DFT results

rock-salt lead monotelluride by GW (G0W0 from PBEsol) -> calculated band gap 0.9 eV [expt.: band gap = 0.31 eV (rock salt, 300 K)]
lead metastannate (No. 99) by rev-vdW-DF2 -> lowest optical phonon at the zone centre (negative if imaginary) -59.88 cm⁻¹
potassium tetrafluorogallate (No. 119) by B3LYP -> calculated smallest direct gap 7.809 eV
ordered Zn0.5Hg0.5Br2, 2D form by PET-OMat-S (machine-learned potential) -> energy of formation -0.7 eV per atom
Cs2PdF6 (Fm-3m), +2% uniaxial strain along [111] by r2SCAN meta-GGA (remark: doubtful) -> hole mass (harmonic mean over directions) 5.707 m_e, energy relative to the unstrained cell 0.220 meV/atom
lutecium (No. 194), at a pressure of 6 GPa by DFT (PBEsol) -> change in volume -9.485 %
TaAl (Cmmm) by r2SCAN meta-GGA -> density 10.43 g/cm³, mean distance to the nearest neighbour 2.816 Å, lattice constant c 4.192 Å, mean distance from the Ta site to its 14 nearest neighbours 2.998 Å
Bi2PdPtY2 (No. 160), +3.38% shear, axes [11-20] and [1-100] by DFT (PBEsol) -> energy relative to the unstrained cell 3.788 meV/atom, shear stress 1.520 GPa
Cd2HgMgTe4 (No. 8), +1.2% uniaxial strain parallel to [001] by PBE+D3(BJ) -> hole mass (harmonic mean over directions) 0.170 m_e
ordered Ge2.5Si0.5N4 (No. 166), (0001) in-plane biaxial strain of -0.8% by PBE0@PBE -> calculated band gap 4.1 eV
N4Ta3W (No. 10), fixed WMo3N4 cell by rSCAN -> calculated band gap 0.0 eV
Cs2Pt3S2Se2 (No. 42), (001) in-plane biaxial strain of +2%, no out-of-plane cell relaxation by HSE06@PBE -> calculated smallest direct gap 2.587 eV